Computed values

- Mg2Y3Tl [P-3m1]: DFT (PBEsol) C33 115.8 GPa, C44 24.45 GPa, νH 0.269, polycrystalline longitudinal sound velocity 4.025 km s⁻¹, transverse acoustic velocity vT in polycrystalline form 2.262 km s⁻¹, θD from the mean sound velocity 252.4 K
- TaCo2Al5 [I4/mmm]: r2SCAN meta-GGA C33 268.5 GPa, C44 124.3 GPa, νH 0.208, polycrystalline longitudinal sound velocity 6.900 km s⁻¹, transverse acoustic velocity vT in polycrystalline form 4.191 km s⁻¹, θD from the mean sound velocity 579.2 K